Relaxed structures from a DFT study of Cu on Zn's site at the Se core of the 30° Shockley partial in ZnSe (F-43m)

They can include metastable forms and reference structures, such as a clean host or a free molecule. Learned potentials proposed many of the starting structures, and made any amorphous part.

The defect in the dipole's cell (CuSe288Zn287, charge +1), relaxed in r2SCAN:
576
Lattice="21.4935 -19.6491 0.9503 20.2659 19.6491 -1.1305 0 0 16.0278" pbc="T T T"
Zn 27.238 10.233 -0.551
Se 11.006 9.379 -0.51
Se 27.233 12.661 -0.53
Se 15.706 6.125 -0.353
Zn 24.962 6.966 -0.42
Se 17.989 9.391 -0.374
Se 24.937 9.403 -0.449
Zn 13.329 10.187 -0.423
Zn 20.301 10.207 -0.383
Se 13.348 12.662 -0.43
Se 20.299 12.659 -0.369
Zn 15.677 13.467 -0.368
Zn 22.612 13.482 -0.413
Se 22.623 15.929 -0.35
Zn 15.774 3.668 -0.264
Zn 22.735 3.684 -0.259
Se 22.671 6.129 -0.348
Zn 18.017 6.935 -0.333
Zn 18.054 16.765 -0.291
Se 20.451 2.855 -0.226
Se 18.333 -0.411 -0.053
Se 25.245 -0.43 -0.06
Zn 13.752 0.398 -0.07
Zn 20.618 0.408 -0.071
Zn 27.489 0.46 -0.089
Se 16.159 -3.68 0.127
Se 23.115 -3.688 0.103
Zn 18.453 -2.86 0.082
Zn 25.424 -2.889 0.133
Se 11.521 -0.447 0.076
Se 30.199 -3.629 0.239
Zn 11.591 -2.865 0.218
Se 27.863 -6.956 0.27
Zn 30.182 -6.133 0.34
Zn 9.309 -6.282 0.447
Se 9.357 -3.873 0.447
Se 37.214 -3.716 0.648
Zn 32.549 -2.912 0.57
Zn 4.666 -2.89 0.704
Se 4.669 -0.437 0.846
Se 32.768 -0.414 0.84
Se 39.665 -0.421 0.778
Zn 37.392 0.425 0.836
Zn 2.43 0.448 0.94
Se 37.581 2.873 1.046
Zn 5.15 3.636 1.241
Zn 33.085 3.798 1.189
Se 33.07 6.213 1.252
Zn 30.74 0.668 1.393
Se 30.757 3.034 1.443
Zn 28.416 7.019 1.441
Se 28.413 9.442 1.44
Zn 7.529 6.887 1.463
Zn 26.08 13.496 1.486
Se 9.951 2.75 1.563
Se 12.203 6.107 1.579
Se 26.137 6.153 1.58
Zn 14.515 6.922 1.639
Se 14.503 9.389 1.589
Se 21.469 9.397 1.618
Zn 16.822 10.198 1.628
Zn 23.775 10.224 1.562
Se 16.831 12.659 1.635
Se 23.771 12.667 1.576
Zn 19.151 13.478 1.64
Se 8.204 -0.562 1.722
Zn 12.222 3.626 1.662
Zn 26.166 3.719 1.662
Se 19.198 6.128 1.676
Zn 21.5 6.948 1.654
Se 19.183 15.934 1.704
Zn 21.502 16.772 1.669
Se 16.973 2.862 1.758
Se 23.905 2.853 1.753
Zn 19.27 3.677 1.765
Se 28.709 -0.41 1.94
Zn 17.16 0.415 1.939
Zn 24.065 0.409 1.928
Se 14.886 -0.41 1.973
Se 21.784 -0.421 1.951
Cu 10.349 0.358 2.027
Se 24.259 -16.768 2.12
Zn 19.642 -15.937 2.128
Se 19.623 -3.678 2.1
Zn 14.992 -2.852 2.128
Zn 21.927 -2.874 2.094
Se 19.704 -13.486 2.202
Zn 22.031 -12.673 2.2
Se 22.044 -10.216 2.217
Zn 17.415 -9.382 2.238
Se 24.355 -6.956 2.206
Se 17.378 -6.937 2.215
Zn 19.688 -6.129 2.18
Se 12.714 -3.698 2.237
Se 26.637 -3.683 2.159
Zn 28.957 -2.898 2.199
Se 26.677 -13.542 2.268
Zn 15.125 -12.63 2.276
Se 15.1 -10.195 2.306
Zn 24.371 -9.422 2.253
Zn 26.675 -6.16 2.258
Zn 12.753 -6.13 2.3
Se 29.023 -10.274 2.354
Zn 10.472 -9.432 2.44
Zn 31.338 -9.444 2.429
Se 31.349 -6.955 2.363
Zn 8.152 -2.97 2.371
Se 10.469 -7.012 2.452
Zn 33.683 -6.178 2.519
Se 33.726 -3.696 2.576
Se 5.824 -3.715 2.667
Zn 36.078 -2.897 2.658
Se 36.229 -0.429 2.833
Zn 6.011 0.357 2.768
Zn 40.803 0.431 2.803
Se 1.307 -0.42 2.922
Zn 33.986 0.467 2.868
Zn 36.478 3.727 3.063
Se 6.362 2.777 3.223
Se 34.153 2.894 3.172
Zn 31.916 7.026 3.275
Se 29.596 6.235 3.434
Zn 8.756 3.55 3.492
Zn 29.559 3.826 3.464
Se 8.692 6.054 3.483
Se 11.009 9.385 3.497
Zn 27.24 10.254 3.451
Se 27.236 12.683 3.472
Zn 11.008 6.9 3.561
Zn 24.963 6.973 3.586
Se 17.993 9.393 3.633
Se 24.941 9.411 3.558
Zn 13.332 10.192 3.584
Zn 20.306 10.212 3.624
Se 13.35 12.666 3.578
Se 20.308 12.665 3.635
Zn 15.68 13.469 3.641
Zn 22.622 13.494 3.589
Se 22.65 15.941 3.645
Se 13.467 2.854 3.694
Se 27.34 2.887 3.671
Zn 15.768 3.667 3.741
Zn 22.733 3.686 3.748
Se 15.708 6.127 3.653
Se 22.672 6.132 3.659
Zn 18.018 6.936 3.674
Zn 18.061 16.765 3.721
Se 20.447 2.855 3.782
Se 25.248 -0.429 3.949
Zn 13.655 0.401 3.938
Zn 20.605 0.408 3.94
Zn 27.491 0.463 3.919
Se 11.401 -0.425 4.007
Se 18.316 -0.41 3.962
Se 20.772 -16.77 4.124
Zn 23.114 -15.946 4.126
Se 16.146 -3.672 4.146
Se 23.117 -3.688 4.112
Zn 18.444 -2.858 4.095
Zn 25.426 -2.888 4.141
Se 23.18 -13.491 4.202
Zn 18.569 -12.658 4.215
Se 18.567 -10.209 4.237
Zn 20.886 -9.4 4.22
Se 20.86 -6.946 4.188
Zn 16.21 -6.116 4.219
Zn 23.176 -6.148 4.2
Se 30.199 -3.63 4.246
Zn 11.53 -2.835 4.22
Se 16.248 -13.48 4.269
Zn 25.524 -12.712 4.263
Se 25.537 -10.241 4.262
Zn 13.941 -9.373 4.318
Zn 27.865 -9.442 4.342
Se 27.864 -6.958 4.276
Se 13.906 -6.937 4.309
Zn 30.183 -6.133 4.347
Se 11.631 -10.198 4.442
Zn 9.285 -6.157 4.431
Se 9.262 -3.739 4.397
Zn 32.549 -2.913 4.579
Se 37.22 -3.714 4.657
Zn 4.696 -2.843 4.694
Se 4.774 -0.405 4.772
Se 39.675 -0.422 4.807
Se 32.767 -0.415 4.85
Zn 2.518 0.426 4.895
Zn 37.402 0.424 4.854
Se 37.586 2.872 5.054
Zn 5.17 3.613 5.215
Zn 33.086 3.801 5.198
Se 33.072 6.216 5.259
Zn 30.741 0.671 5.402
Zn 28.417 7.036 5.447
Se 28.41 9.461 5.446
Se 30.759 3.036 5.451
Zn 7.528 6.89 5.462
Zn 26.072 13.501 5.486
Se 9.956 2.81 5.58
Se 12.206 6.119 5.586
Se 26.139 6.161 5.586
Zn 14.523 6.927 5.644
Se 14.507 9.394 5.595
Se 21.468 9.396 5.625
Zn 16.827 10.202 5.634
Zn 23.773 10.226 5.568
Se 16.84 12.664 5.642
Se 23.765 12.668 5.583
Zn 19.162 13.485 5.646
Zn 12.259 3.649 5.669
Zn 26.166 3.726 5.668
Se 19.195 6.126 5.685
Zn 21.497 6.948 5.661
Se 19.208 15.941 5.709
Zn 21.535 16.78 5.668
Se 8.033 -0.546 5.768
Se 16.963 2.86 5.766
Se 23.905 2.856 5.76
Zn 19.262 3.673 5.773
Se 28.711 -0.409 5.948
Zn 17.116 0.41 5.944
Zn 24.064 0.412 5.933
Se 14.826 -0.404 5.981
Se 21.783 -0.422 5.956
Zn 10.219 0.363 5.992
Se 24.278 -16.776 6.113
Zn 19.648 -15.94 6.137
Se 19.622 -3.679 6.106
Zn 21.926 -2.874 6.101
Zn 14.957 -2.846 6.136
Se 19.707 -13.489 6.21
Zn 22.034 -12.675 6.208
Se 22.047 -10.218 6.224
Zn 17.417 -9.382 6.245
Se 24.358 -6.956 6.212
Se 17.379 -6.937 6.22
Zn 19.689 -6.13 6.187
Se 12.665 -3.673 6.245
Se 26.639 -3.683 6.166
Zn 28.959 -2.898 6.206
Se 26.684 -13.554 6.261
Zn 15.126 -12.627 6.283
Se 15.102 -10.193 6.311
Zn 24.373 -9.421 6.255
Zn 26.677 -6.16 6.265
Zn 12.728 -6.109 6.309
Se 29.024 -10.272 6.36
Zn 10.453 -9.362 6.446
Zn 31.34 -9.442 6.436
Se 31.35 -6.953 6.371
Zn 8.099 -2.837 6.414
Se 10.422 -6.929 6.457
Zn 33.685 -6.176 6.527
Se 33.729 -3.695 6.584
Se 5.809 -3.718 6.668
Zn 36.082 -2.898 6.666
Se 36.231 -0.43 6.844
Zn 6.1 0.388 6.813
Zn 40.87 0.422 6.809
Se 1.394 -0.411 6.918
Zn 33.988 0.467 6.875
Zn 36.483 3.725 7.07
Se 6.34 2.828 7.246
Se 34.157 2.892 7.177
Zn 31.912 7.041 7.273
Se 29.596 6.24 7.437
Zn 8.712 3.579 7.515
Zn 29.559 3.832 7.469
Se 8.693 6.07 7.492
Se 11.011 9.388 7.506
Zn 27.239 10.266 7.461
Se 27.224 12.697 7.483
Zn 11.013 6.905 7.573
Zn 24.963 6.977 7.593
Se 17.994 9.393 7.64
Se 24.941 9.417 7.566
Zn 13.335 10.194 7.591
Zn 20.307 10.215 7.631
Se 13.354 12.668 7.585
Se 20.313 12.669 7.644
Zn 15.685 13.471 7.646
Zn 22.628 13.501 7.598
Se 13.458 2.854 7.713
Se 27.341 2.89 7.676
Se 15.704 6.124 7.662
Se 22.672 6.132 7.666
Zn 18.016 6.936 7.681
Se 22.664 15.951 7.659
Zn 18.074 16.766 7.723
Se 20.445 2.854 7.788
Zn 15.768 3.664 7.754
Zn 22.731 3.687 7.755
Zn 20.598 0.406 7.94
Zn 27.492 0.465 7.924
Se 18.308 -0.413 7.953
Se 25.25 -0.428 7.953
Zn 13.626 0.406 7.967
Se 20.79 -16.774 8.127
Zn 23.132 -15.954 8.12
Se 16.135 -3.674 8.14
Se 23.119 -3.689 8.116
Zn 18.435 -2.861 8.096
Zn 25.428 -2.888 8.146
Se 11.331 -0.411 8.075
Se 23.187 -13.497 8.206
Zn 18.572 -12.661 8.221
Se 18.571 -10.212 8.242
Zn 20.889 -9.402 8.226
Se 20.863 -6.948 8.193
Zn 16.206 -6.118 8.22
Zn 23.178 -6.149 8.205
Zn 11.487 -2.849 8.242
Se 16.251 -13.482 8.273
Zn 25.527 -12.709 8.251
Se 25.539 -10.239 8.263
Zn 13.938 -9.369 8.319
Zn 27.867 -9.441 8.349
Se 27.865 -6.957 8.284
Se 13.898 -6.933 8.304
Se 30.2 -3.629 8.253
Se 11.623 -10.18 8.43
Zn 30.183 -6.133 8.355
Zn 9.251 -6.084 8.465
Se 9.188 -3.645 8.464
Zn 32.55 -2.913 8.585
Se 37.23 -3.712 8.663
Zn 4.722 -2.865 8.703
Se 4.886 -0.411 8.805
Se 39.699 -0.421 8.8
Se 32.765 -0.415 8.855
Zn 2.598 0.423 8.913
Zn 37.42 0.423 8.855
Se 37.594 2.871 9.059
Zn 5.149 3.671 9.222
Zn 33.086 3.799 9.198
Se 33.072 6.215 9.252
Zn 30.739 0.671 9.405
Se 30.758 3.036 9.455
Zn 7.531 6.895 9.478
Zn 28.417 7.034 9.453
Se 28.41 9.459 9.45
Zn 26.071 13.498 9.506
Se 9.92 2.798 9.589
Se 12.197 6.105 9.598
Se 26.139 6.16 9.591
Se 14.504 9.387 9.603
Se 21.467 9.396 9.633
Zn 16.824 10.199 9.64
Zn 23.772 10.226 9.576
Se 16.839 12.662 9.649
Se 23.764 12.669 9.595
Zn 12.239 3.633 9.691
Zn 26.166 3.725 9.673
Se 19.193 6.125 9.692
Zn 14.515 6.92 9.654
Zn 21.496 6.948 9.668
Zn 19.161 13.485 9.652
Se 19.21 15.942 9.718
Zn 21.536 16.783 9.678
Se 16.963 2.858 9.775
Se 23.906 2.855 9.765
Zn 19.263 3.673 9.78
Zn 17.126 0.409 9.939
Zn 24.065 0.411 9.936
Se 14.835 -0.411 9.972
Se 21.785 -0.423 9.953
Se 28.71 -0.409 9.953
Se 24.284 -16.775 10.121
Zn 19.658 -15.944 10.139
Se 19.623 -3.682 10.103
Zn 14.955 -2.856 10.135
Zn 21.927 -2.875 10.103
Zn 10.124 0.364 10.069
Se 19.712 -13.492 10.216
Zn 22.039 -12.678 10.211
Se 22.048 -10.22 10.23
Zn 17.418 -9.385 10.247
Se 24.358 -6.957 10.218
Se 17.38 -6.941 10.218
Zn 19.69 -6.132 10.189
Se 12.66 -3.677 10.244
Se 26.638 -3.683 10.172
Zn 28.958 -2.897 10.213
Se 26.678 -13.514 10.268
Zn 15.127 -12.631 10.285
Se 15.103 -10.197 10.308
Zn 24.374 -9.424 10.26
Zn 26.676 -6.16 10.271
Zn 12.728 -6.115 10.31
Se 29.026 -10.268 10.37
Zn 10.452 -9.364 10.441
Zn 31.341 -9.441 10.445
Se 31.352 -6.952 10.378
Se 10.42 -6.931 10.448
Zn 33.686 -6.176 10.533
Zn 8.095 -2.838 10.542
Se 33.73 -3.695 10.59
Se 5.807 -3.719 10.702
Zn 36.083 -2.897 10.668
Se 36.232 -0.429 10.839
Zn 6.01 0.427 10.845
Zn 40.883 0.42 10.806
Se 1.414 -0.407 10.916
Zn 33.989 0.468 10.876
Se 8.159 -0.521 11.103
Zn 36.484 3.725 11.073
Se 6.291 2.861 11.248
Se 34.157 2.894 11.18
Zn 31.915 7.023 11.27
Se 29.595 6.234 11.441
Zn 8.677 3.55 11.537
Zn 29.557 3.826 11.474
Se 8.687 6.05 11.505
Se 11.008 9.379 11.513
Zn 27.239 10.248 11.469
Se 27.231 12.678 11.493
Zn 11.004 6.894 11.586
Zn 24.962 6.971 11.599
Se 17.99 9.391 11.647
Se 24.939 9.409 11.572
Zn 13.331 10.188 11.599
Zn 20.303 10.212 11.638
Se 13.351 12.663 11.591
Zn 22.621 13.498 11.608
Se 13.46 2.841 11.722
Se 27.339 2.886 11.681
Se 15.702 6.122 11.67
Se 22.672 6.13 11.672
Zn 18.014 6.934 11.689
Se 20.307 12.666 11.653
Zn 15.681 13.468 11.652
Se 22.652 15.948 11.675
Zn 18.065 16.766 11.726
Se 20.449 2.854 11.793
Zn 15.767 3.664 11.763
Zn 22.734 3.685 11.76
Se 18.325 -0.414 11.946
Zn 20.611 0.406 11.94
Zn 27.489 0.462 11.931
Se 25.247 -0.43 11.959
Zn 13.7 0.393 11.993
Se 20.789 -16.776 12.136
Zn 23.129 -15.956 12.129
Se 16.149 -3.682 12.131
Se 23.117 -3.69 12.122
Zn 18.445 -2.862 12.096
Se 11.436 -0.434 12.107
Se 23.186 -13.498 12.213
Zn 18.572 -12.661 12.224
Se 18.569 -10.212 12.247
Zn 20.888 -9.402 12.231
Se 20.86 -6.948 12.198
Zn 23.177 -6.15 12.212
Zn 16.212 -6.125 12.22
Zn 25.426 -2.889 12.153
Se 16.25 -13.481 12.277
Zn 25.521 -12.7 12.269
Se 25.536 -10.231 12.275
Zn 13.943 -9.383 12.318
Se 27.864 -6.954 12.291
Se 13.908 -6.948 12.295
Se 30.2 -3.628 12.259
Zn 11.525 -2.865 12.277
Se 11.63 -10.202 12.416
Zn 27.865 -9.437 12.357
Zn 30.183 -6.132 12.361
Zn 9.282 -6.161 12.498
Se 9.247 -3.74 12.532
Zn 32.55 -2.912 12.59
Se 37.223 -3.715 12.668
Zn 4.705 -2.858 12.725
Se 39.687 -0.421 12.789
Se 4.818 -0.403 12.868
Se 32.766 -0.414 12.858
Zn 37.41 0.424 12.853
Zn 2.54 0.425 12.959
Se 37.589 2.872 13.066
Zn 33.085 3.797 13.204
Zn 5.129 3.67 13.25
Se 33.07 6.213 13.26
Zn 30.738 0.669 13.41
Se 30.757 3.034 13.461
Zn 7.525 6.896 13.484
Zn 28.415 7.018 13.46
Se 28.411 9.441 13.458
Zn 26.068 13.466 13.51
Se 9.9 2.741 13.611
Se 12.187 6.084 13.605
Se 26.136 6.152 13.599
Se 14.498 9.378 13.61
Se 21.464 9.393 13.639
Zn 16.818 10.193 13.648
Zn 23.77 10.215 13.582
Se 23.757 12.657 13.602
Zn 12.227 3.606 13.7
Zn 26.165 3.719 13.681
Se 19.196 6.127 13.697
Zn 14.506 6.909 13.662
Zn 21.498 6.945 13.674
Se 16.831 12.656 13.656
Zn 19.151 13.478 13.66
Se 19.188 15.936 13.724
Zn 21.508 16.777 13.687
Se 16.975 2.86 13.779
Se 23.905 2.852 13.772
Zn 19.272 3.677 13.786
Zn 17.184 0.415 13.947
Zn 24.064 0.408 13.945
Se 14.915 -0.423 13.975
Se 21.784 -0.423 13.963
Se 28.709 -0.41 13.96
Se 24.264 -16.773 14.141
Zn 19.652 -15.941 14.145
Se 19.622 -3.68 14.111
Zn 14.999 -2.866 14.14
Zn 21.927 -2.875 14.11
Se 19.708 -13.49 14.222
Zn 22.036 -12.676 14.218
Se 22.045 -10.218 14.238
Se 24.355 -6.956 14.228
Se 17.378 -6.939 14.226
Zn 19.689 -6.13 14.196
Se 12.722 -3.718 14.241
Se 26.637 -3.683 14.18
Zn 28.957 -2.898 14.22
Zn 10.307 0.349 14.156
Se 26.671 -13.515 14.284
Zn 15.125 -12.632 14.291
Se 15.1 -10.197 14.317
Zn 17.415 -9.384 14.254
Zn 24.371 -9.422 14.273
Zn 26.675 -6.159 14.279
Zn 12.757 -6.149 14.316
Se 29.023 -10.268 14.375
Zn 10.47 -9.437 14.443
Se 10.467 -7.017 14.448
Se 31.35 -6.953 14.384
Zn 31.339 -9.442 14.451
Zn 33.684 -6.177 14.539
Se 33.727 -3.695 14.596
Zn 8.116 -3.028 14.591
Se 5.789 -3.748 14.712
Zn 36.078 -2.896 14.674
Se 36.228 -0.428 14.843
Zn 40.825 0.428 14.811
Se 1.34 -0.413 14.929
Zn 5.842 0.437 14.932
Zn 33.985 0.469 14.883
Zn 36.479 3.727 15.08
Se 8.055 -0.605 15.221
Se 34.153 2.895 15.189
Se 6.307 2.839 15.256
Zn 31.918 7.011 15.286
Zn 29.558 3.821 15.482
Se 8.683 6.053 15.502
Se 29.596 6.228 15.451
Zn 8.73 3.556 15.595
Zn 11.003 6.894 15.593
Se 13.475 2.845 15.722
Se 27.338 2.884 15.69
Se 20.774 -16.772 16.146
Zn 23.113 -15.947 16.145
Se 23.18 -13.492 16.223
Zn 18.568 -12.658 16.232
Zn 20.884 -9.4 16.239
Se 20.857 -6.945 16.207
Zn 16.218 -6.123 16.235
Zn 23.174 -6.148 16.221
Se 16.246 -13.479 16.286
Zn 25.521 -12.707 16.289
Se 18.565 -10.209 16.256
Se 25.536 -10.237 16.286
Zn 13.944 -9.387 16.333
Se 13.916 -6.952 16.319
Se 11.635 -10.216 16.443
Zn 27.864 -9.44 16.365
